Computed values

Fe4Co3Pd (space group I41/amd), (110) surface, 4.1 Å film by DFT-r2SCAN → vacuum work function 4.66 eV
RbFrO4 (space group C2/m), (010) face, 4.3 Å film by MS0 → vacuum work function 3.64 eV
Sn2In (space group I4/mmm), (001) face, 7.4 Å film by r2SCAN+rVV10+SOC → vacuum work function 4.10 eV
GaNiFe2 (space group I4/mmm), (100) face, 3.5 Å film by DFT-HSE06 → vacuum work function 4.34 eV